When ZrY2As3 [No. 139] is calculated with PET-OMat-S (machine-learned potential), the modulus of rigidity (Hill average) is 52.27 GPa, the VRH Young's modulus is 130.5 GPa, the c11 is 150.7 GPa, the c12 is 82.98 GPa, the c13 is 23.67 GPa and the c33 is 216.0 GPa.

We ran PET-OMat-S (machine-learned potential) on Bi4YLa3 [No. 65] and found that its modulus of rigidity (Hill average) is 22.85 GPa, its VRH Young's modulus is 59.06 GPa, its highest phonon frequency at q = 0 for the cell used in the calculation is 137.9 1/cm, its Hill-averaged Poisson ratio is 0.292, its polycrystalline P-wave velocity is 3.158 km s⁻¹ and its transverse wave speed c_T in a polycrystalline solid is 1.711 km s⁻¹.

We ran SevenNet-0+D3(BJ) (machine-learned potential) on Sc2O2ClBr [No. 25] and found that its modulus of rigidity (Hill average) is 21.86 GPa, its VRH Young's modulus is 54.37 GPa and its Hill-averaged Poisson ratio is 0.243.

When Pd3RuSi2Ge2 [No. 6] is calculated with PET-MAD-S 1.6 (machine-learned potential), the modulus of rigidity (Hill average) is 59.56 GPa, the VRH Young's modulus is 157.0 GPa, the highest phonon frequency at q = 0 for the cell used in the calculation is 365.2 1/cm, the mixing enthalpy with respect to Pm RuPd3Ge4 and Pm RuPd3Si4 is 29.12 meV per atom, the Hill-averaged Poisson ratio is 0.318 and the polycrystalline P-wave velocity is 5.103 km s⁻¹.